Calculated properties

fcc Ir in Fm-3m | r²SCAN | bulk modulus: 380 GPa [observed: bulk modulus = 355 GPa (fcc)]